First-principles data

Crystal, Space group, System, Functional, Volume per atom [A^3/atom]
ordered LaCuAl0.5In0.5Ga2, #25, under biaxial strain of -1.5% in the (100) plane, mBEEF, 19
Bi2OS2, #129, pressure: 2 GPa, rev-vdW-DF2, 21
Mg5AgIn, #123, -, vdW-DF-C09, 22
ScPt2Ga7, #139, -, PBEsol, 17